DFT results

* hydrogen interstitial in a-InGaZnO₄, 168-atom supercell, sample 6: r2SCAN (remark: a learned potential made the glass; not checked against measurements; the RPA puts such levels lower in energy) transition level below conduction band (+1/-1, between each charge's most stable site, counting only the hydride at -1) -1.10 eV, transition level below conduction band (+1/-1, between each charge's most stable site) -1.01 eV